Computed values

formula  space group  method  lattice constant a [Å]  lattice constant c [Å]
YPt2Cu2  #139  r2SCAN meta-GGA  3.769  12.11